DFT results

crystal	symmetry	system	method	remark	result
Mg<sub>2</sub>AgGaS<sub>4</sub>	I-42m, #121	-	SevenNet-0 (machine-learned potential)	-	elastic stiffness constant C<sub>44</sub> 25.70 GPa; Poisson's ratio from the Hill-averaged bulk and shear moduli 0.348; longitudinal wave velocity of the polycrystalline aggregate 4.916 km s⁻¹; isotropic aggregate V<sub>S</sub> 2.376 km s⁻¹; Debye characteristic temperature from elastic data 280.8 K
NaAu<sub>3</sub>HfTe<sub>4</sub>	P-43m, #215	neutral missing Au atom (V<sub>Au</sub>), calculated in a cell of 36 atoms	HSE06	-	computed widest band gap in the vicinity of the Fermi level 1.471 eV; computed energy of the lowest unoccupied state relative to the highest occupied state 0.000 eV
Pd<sub>2</sub>Ni	C2/m, #12	-	r2SCAN	-	computed band gap 0.00 eV
TiAuZn<sub>2</sub>	F-43m, #216	(110) face, thickness t = 8.8 Å	LDA	-	D(E) averaged from about 0.2 eV below to about 0.2 eV above E<sub>F</sub> 0.650 states/eV per atom
Cs<sub>2</sub>ZnS<sub>2</sub>	Ibam, #72	-	RS-DDH	-	computed widest band gap in the vicinity of the Fermi level 4.434 eV; computed energy of the lowest unoccupied state relative to the highest occupied state 4.434 eV
Hf<sub>2</sub>Pt<sub>2</sub>S<sub>3</sub>Se<sub>5</sub>	Cm, #8	free-standing 2D crystal, 1L	HSE06+D3	doubtful	IP 6.08 eV
Pd<sub>3</sub>PtAu<sub>2</sub>Zn<sub>2</sub>	I4mm, #107	-	PET-OMat-S (machine-learned potential)	-	mean atomic volume 15.5 Å³ per atom
Pb3Sn2Se4Te	Cm	neutral Pb-on-Sn antisite (next to 6 Se), 30-atom cell	r2SCAN	-	computed widest band gap in the vicinity of the Fermi level 0.514 eV; computed energy of the lowest unoccupied state relative to the highest occupied state 0.514 eV
HfZrInAl	P4mm, #99	-	r2SCAN+rVV10	-	D(E) averaged from about 0.4 eV below to about 0.4 eV above E<sub>F</sub> 0.619 states/eV per atom
ZrTi<sub>3</sub>C<sub>2</sub>S<sub>2</sub>	P3m1, #156	-	rev-vdW-DF2	-	D(E) averaged from about 0.4 eV below to about 0.4 eV above E<sub>F</sub> 0.301 states/eV per atom
MnZnFe<sub>4</sub>O<sub>8</sub>	F-43m, #216	neutral missing O atom (V<sub>O</sub>) (next to 3 Fe and 1 Mn), calculated in a cell of 28 atoms	r2SCAN	-	D(E) averaged from about 0.4 eV below to about 0.4 eV above E<sub>F</sub> 0.249 states/eV per atom; near-E<sub>F</sub> spin polarization -72.62 %; net spin magnetization integrated over the cell 48 μ_B; highest spin magnetic moment among all atomic sites 4.262 μ_B
Co<sub>2</sub>Ni<sub>3</sub>Al<sub>2</sub>	C2/m, #12	(001) face, thickness t = 11.2 Å	PBEsol	-	D(E) averaged from about 0.2 eV below to about 0.2 eV above E<sub>F</sub> 1.130 states/eV per atom; near-E<sub>F</sub> spin polarization -53.29 %; highest spin magnetic moment among all atomic sites 1.600 μ_B
Na<sub>2</sub>MoCl<sub>5</sub>F	Cm, #8	-	r2SCAN	doubtful: the cell and its end members may not have kept one structure	E<sub>mix</sub> (ref. Na<sub>2</sub>MoF<sub>6</sub> and Na<sub>2</sub>MoCl<sub>6</sub>, both P-31m) 9.034 meV/atom
Co<sub>3</sub>Zn	P4/mmm, #123	-	r2SCAN	-	computed band gap 0.00 eV
Ba8Pt5	Amm2	neutral Ba vacancy (4-fold site), 26-atom cell	MS1	-	D(E) averaged from about 0.4 eV below to about 0.4 eV above E<sub>F</sub> 0.611 states/eV per atom
Nb<sub>4</sub>AlGeC<sub>2</sub>	P-6m2, #187	-	r2SCAN	-	E<sub>form</sub> -0.61 eV atom⁻¹